Formula & Symmetry & Functional & Result \\
\hline
Sc5Ga3N8 & P4mm & DD-RSH-CAM & computed band gap 1.70 eV \\
Fe3PtNi2 & Cmmm & HSE06 & volume per atom 12.6 Å3/atom \\